DFT results

Formula; Space group; System; Theory; Ionization potential (IP) [eV]
MgPb2Sn2Se5; Imm2; (100) surface, 8.3 Å film; DFT (PBEsol); 4.45
SrYAuSe₃; No. 11; (010) surface, 8.2 Å film; DFT (PBEsol); 5.58
BiPO₄ (bismuth orthophosphate); No. 63; (100) surface, 3.5 Å film; TM; 7.23
InAlBi₂; No. 122; (110) surface, 4.6 Å film; rev-vdW-DF2; 4.69
Ca₂BN₂F; No. 62; (001) surface, 14.9 Å film; HSE06 hybrid DFT; 5.22
Sr₄PbSe₅; No. 87; (100) surface, 9.8 Å film; HSE06 hybrid DFT; 4.62
TlTaF₆; No. 166; (112̄0) surface, 7.8 Å film; HSE06 hybrid DFT; 9.52
LuBiO4; P2/c; (001) surface, 8.1 Å film; HISS; 9.15
hexagonal lanthanum sesquioxide; -; (101̄1) surface, 11.8 Å film; DFT (PBEsol); 2.18
Fr₂RbSb; No. 194; (0001) surface, 12.0 Å film; DFT (PBEsol); 1.98
MgHfNi₂Bi₂; No. 122; (110) surface, 4.4 Å film; optB88-vdW; 3.87
YAlCO; No. 166; (112̄0) surface, 3.4 Å film; HSEsol; 3.73
BaYNO; No. 29; (110) surface, 10.9 Å film; r2SCAN meta-GGA; 2.16
GaAlBi₂; No. 160; (112̄0) surface, 9.0 Å film; DFT-LDA; 4.29
Mg2Sc2MnS6; -; (110) film, about 10 Å thick (on the ordered crystal's own axes), with Te for the outermost S; HSE06 hybrid DFT; 6.04
RaBe₂P₂; No. 139; (100) surface, 11.3 Å film; HSE06 hybrid DFT; 4.17
Bi2S3; R-3c; (0001) surface, 6.2 Å film; r2SCAN meta-GGA; 5.11
Cd₃ZnS₃Te; No. 160; (112̄0) surface, 12.4 Å film; PBEsol+D3(BJ); 5.86
Mg₂SeI₂; No. 164; two-dimensional crystal, 1 layer; PBEsol+D3(BJ); 6.25
Rb₂PdSe₂; No. 71; (100) surface, 3.8 Å film; HSE06 hybrid DFT; 3.81
tetragonal scheelite bismuth vanadium tetraoxide; -; (101) surface, 9.3 Å film; DFT-LDA; 6.47
Mg₂Zn₃SSe₄; No. 8; (010) surface, 6.0 Å film; HSEsol; 6.52
Y2LuScO6; P21/c; (010) surface, 5.5 Å film; HISS; 7.07
SrGeV2O8; C2/m; (100) surface, 8.4 Å film; r2SCAN meta-GGA; 6.71